DFT results

According to DD-r2SCANH with spin-orbit coupling, tetragonal Ba2 Cl1 H2 I1 (P4mm) has a theoretical electronic band gap of 5.2 eV.
According to r2SCAN+rVV10, 6R-tantalum disulfide has a current spin polarization P (majority minus minority) of 0.0 %, a √⟨v_F²⟩ of 4.14 10⁵ m/s, a minimum plasma frequency over all directions of 0.53 eV, a bulk resistivity times mean free path, ρ0λ of 17.8 10⁻¹⁶ Ω m², a resistivity–mean free path product along the most favorable axis of 12.0 10⁻¹⁶ Ω m² and a ρλ figure of merit along the least favorable axis of 691.0 10⁻¹⁶ Ω m².
According to DFT-r2SCAN, monoclinic Be1 Li1 N1 (P2₁/c) (remark: without LO-TO splitting) has a top zone-centre optical mode of 990 1/cm.
According to DFT-PBEsol, cubic K1 O6 Os2 (Fm3̄m) has a net magnetic moment μ of 0.0 μB per atom.
At the DFT-PBEsol level, tetragonal Mo1 Rh2 Tc1 (I4̄m2) shows an ω_log of 18.6 meV, an intrinsic London penetration depth of 40 nm, a clean-limit coherence length of 42 nm, a relative width of the superconducting gap distribution on the Fermi surface of 29 % and a λ × mean-squared phonon energy of 311 meV².
At the DFT-HSE06 level, monoclinic Br2 Ge1 I1 Tl1 (Cm) shows a theoretical smallest direct gap of 1.08 eV and a theoretical band-gap energy (incl. SOC) of 0.99 eV.
At the DFT-r2SCAN level, MoTe2O7 (P21/c) shows a total (electronic + ionic) dielectric constant of 16.
At the DFT-r2SCAN level, Pt2CuAg (R-3m) shows a theoretical electronic band gap of 0.0 eV.